Calculated properties

SnCdLi2Br6 in No. 146 by r2SCAN meta-GGA -> calculated E_g 2.83 eV
AlBN2 in No. 160, P = 6 GPa by HSE06 hybrid DFT -> calculated E_g 4.52 eV
Zr2HfSe3Te3 in No. 8 by r2SCAN+rVV10 -> calculated E_g 0.00 eV
SnGe6C in P3m1, +2.25% uniaxial strain along [0001], other dimensions held by HSE06 hybrid DFT -> calculated E_g 0.00 eV